{"compound": "I2 stacking fault on (0001) in a random wurtzite Al0.5In0.5N alloy", "system": "no segregation", "method": "DFT-r2SCAN", "remark": "one plane may not have kept its fault", "out-of-plane expansion at the fault [Å]": 0.031}